(131)-oriented orthorhombic Nb1 W5 surface (Cmmm) by r²SCAN+rVV10 → surface energy 3.72 J/m²
(10-10)-oriented hexagonal B4 Na3 O12 Y3 surface (P6_3mc) by r²SCAN+rVV10 → surface energy 0.85 J/m²
Ag2ZnSiTe3S (Cm), (221) surface by r2SCAN → surface energy 0.28 J/m²
(11-20)-oriented trigonal Bi1 Li1 Sn1 Te3 surface (P3m1) by r²SCAN+rVV10 → surface energy 0.51 J/m²
(101)-oriented tetragonal Fe1 Zn1 surface (P4/mmm) by r2SCAN → surface energy 1.74 J/m²
PbTi2O6 (Pbcn), (110) surface by r2SCAN → surface energy 1.04 J/m²
(001)-oriented tetragonal Nb1 O3 Rb1 surface (P4mm) by r2SCAN (remark: may be polar) → surface energy 0.62 J/m²
La3ZnRhS7 (P63), (10-10) surface by r2SCAN → surface energy 0.74 J/m²
Ca2Ga2O5 (Pbca), (110) surface by r2SCAN → surface energy 1.29 J/m²
(101)-oriented orthorhombic Ba1 Sb2 Zn2 surface (Pnma) by r2SCAN → surface energy 0.50 J/m²
Tl3AlCl6 (Cmc21), (041) surface by r²SCAN+rVV10 → surface energy 0.19 J/m²
(11-1)-oriented triclinic Hg2 O5 Re1 surface (P-1) by r²SCAN+rVV10 → surface energy 0.29 J/m²